[r²SCAN+rVV10] PtAs₂(100)/PtP₂(100) junction: interface separation energy = 3.39 J/m2, shortest interatomic distance across the interface = 2.41 Å, interface dipole = -0.0846 eV
[r²SCAN+rVV10] R-3m NaHF2(01-12) on P42/mnm SnO2(100): interface separation energy = 1.17 J/m2, shortest interatomic distance across the interface = 2.18 Å, interface dipole = -2.99 eV
[r²SCAN+rVV10 with HSE06 band edges] Te(101̄0) contacted by Ta(110) (remark: this method failed a lab check: a barrier's change between two metals on one substrate): ΦBn = 0.423 eV, ΦBp = -0.0115 eV
[r²SCAN+rVV10 with HSE06 band edges] Si(100)/Bi₂GeO₅(110) interface, lattice match 2: VBO (Si − Bi₂GeO₅) = 2.32 eV, CBO (Si − Bi₂GeO₅) = -0.0918 eV
[r²SCAN+rVV10] PtCoO₂(0001)/In₂Ge₂O₇(110) junction, lattice match 2: shortest interatomic distance across the interface = 2.01 Å, interface dipole = -0.404 eV
[r²SCAN+rVV10 with HSE06 band edges] GdNbO₄(010) contacted by NiAl(110), lattice match 2 (remark: this method failed a lab check: a barrier's change between two metals on one substrate; 4f levels left out): ΦBn = 0.640 eV, ΦBp = 4.55 eV
[r²SCAN+rVV10 with HSE06 band edges] rhombohedral InSe(0001) contacted by Cr₂AlC(0001), lattice match 2 (remark: this method failed a lab check: a barrier's change between two metals on one substrate): ΦBn = 0.605 eV, ΦBp = 0.519 eV
[r²SCAN+rVV10 with HSE06 band edges] monolayer MoS2 on Ru(10-10) (remark: this method failed a lab check: a barrier's change between two contacts, against spectra): ΦBn = 0.822 eV, ΦBp = 1.26 eV